First-principles data

| Formula | Space group | System | Theory | Remark | Result | experimental value |
|---|---|---|---|---|---|---|
| Ta4Mo | R-3m | +2.25% [11-20] uniaxial strain | r²SCAN | - | V/N 17.6 Å³ per atom | - |
| TiTe | I4_1md | lattice parameters set to HfTe values | r²SCAN | without LO-TO splitting | top zone-centre optical mode 206 cm-1 | - |
| MgCdSSe | P3m1 | at p = 1.5 GPa | PET-OMAD-S (machine-learned potential) | - | average κ_L at 300 K 6.533 W/mK; in-plane (⊥ c) lattice thermal conductivity at 300 K 6.843 W/mK; phonon thermal conductivity along the c-axis at 300 K 5.914 W/mK; average lattice thermal conductivity of the isotopically pure crystal at 300 K 6.695 W/mK | - |
| CaClI | C2/m | -3% uniaxial strain along [001] | GW (G0W0@HSE06) | - | calculated smallest valence-to-conduction band gap at the same k-point 6.883 eV | - |
| Cu3InAl2 | P4/mmm | - | PBEsol | - | heat of formation -0.06 eV atom⁻¹ | - |
| CsLiMgTe2 | C2/m | - | HSE06 | - | density 3.969 g cm⁻³; mean NN distance 2.996 Å; a-axis length 15.03 Å; b-axis lattice constant 4.654 Å; c-axis lattice parameter 11.65 Å; angle between the a and c axes of the conventional cell 120.5 degrees | - |
| 4Hb-TaS2 | - | - | MS-B86bl | - | mean density of states in a window of roughly ±0.4 eV centred on E_F 0.511 states/eV per atom | - |
| Cs2Li2Cd2Se3S | C2 | - | r²SCAN | - | effective mass of electrons 0.24 m0 | - |
| Ba2CN2O | R-3m | - | MS1 | - | calculated band gap 3.34 eV | - |
| CaSrAgGa | F-43m | - | r²SCAN | - | ρ(300 K) 27.9 micro-ohm cm | - |
| rutile-type IrO2 | - | +1% [100] uniaxial strain | HISS | - | calculated band gap 0.00 eV | unstrained IrO2 (rutile, P42/mnm): band gap 0 eV (metallic, no gap) |
| HfNb3Se6 | R-3 | - | MACE-MPA-0 (machine-learned potential) | - | heat of formation -0.82 eV atom⁻¹ | - |
| Al2RuPd | Fm-3m | lattice parameters set to Hf2RuPd values | PET-OMAD-S (machine-learned potential) | - | min. optical phonon freq. at Γ (imag. as negative) 85.02 cm-1 | - |
| ZrNb2WP4 | Pmm2 | - | optB86b-vdW | - | V/N 16.1 Å³ per atom | - |
| CoTe5 | P2/m | at p = 1 GPa | LDA | without LO-TO splitting | top zone-centre optical mode 242 cm-1 | - |
| Sc2CoIn | P4/mmm | -0.5% biaxial strain in the (100) plane | HSE06 | - | min. optical phonon freq. at Γ (imag. as negative) 123.3 cm-1 | - |
| In4AlAs5 | I-4m2 | - | PBEsol | - | min. optical phonon freq. at Γ (imag. as negative) 43.16 cm-1; average κ_L at 300 K 13.41 W/mK; in-plane (⊥ c) lattice thermal conductivity at 300 K 15.27 W/mK; average lattice thermal conductivity of the isotopically pure crystal at 300 K 13.43 W/mK | - |
| wurtzite ZnO | P63mc | -0.8% biaxial strain in the (11-20) plane | PBEsol | - | min. optical phonon freq. at Γ (imag. as negative) 85.70 cm-1 | - |
| TaNb2AsSb2 | Imm2 | - | r²SCAN | without LO-TO splitting | top zone-centre optical mode 246 cm-1 | - |
| RhAsSe | P2_13 | +0.75% equibiaxial strain in (111) | PBEsol | - | V/N 17.4 Å³ per atom | - |
| HfMoSi2C4 | P3m1 | +2% equibiaxial strain in (0001) | r²SCAN | doubtful: the average over energy may be far from the value at the Fermi level itself, and can even change the other way | mean density of states in a window of roughly ±0.2 eV centred on E_F 0.318 states/eV per atom | - |
| B2NP | Pmc2_1 | - | r²SCAN | - | hole effective mass (harmonic mean over directions) 0.304 m0 | - |
| ZrCrN | P4/nmm | - | SCAN | - | V/N 12.1 Å³ per atom | - |
| Ca3Al3Si2TaO14 | P321 | - | PBEsol | - | heat of formation -3.10 eV atom⁻¹ | - |
| TaNbN2 | Fmmm | - | r²SCAN | doubtful: the cell and its end members may not have kept one structure | mixing enthalpy with respect to Pm-3m NbN and Pm-3m TaN -5.684 meV/atom | - |
| perovskite Ti3AlC | - | +1.5% [110] uniaxial strain | r2SCAN-L | - | V/N 14.6 Å³ per atom | - |
| ZrNb5N6 | P-6m2 | - | r²SCAN | - | V/N 10.9 Å³ per atom | - |
| Cd3MgSe4 | R3m | - | HSE06 | - | V/N 28.3 Å³ per atom | - |
| Ti3NbN2 | Imm2 | - | PBEsol | - | heat of formation -1.33 eV atom⁻¹ | - |
| BaAlGaO4 | Cc | - | HSE06 | - | V/N 15.4 Å³ per atom | - |
| ZrTaSnS6 | P3m1 | at p = 1 GPa | LDA | - | calculated band gap 0.00 eV | - |
| Na2YScSe3S | Pm | - | r2SCAN+D3(BJ) | doubtful: it includes the strain energy of another functional's geometry | heat of formation -2.00 eV atom⁻¹ | - |